Calculated properties

Calculations on orthorhombic InBN2 (Pmm2) with rev-vdW-DF2 yield a heat of formation of 0.0 eV per atom.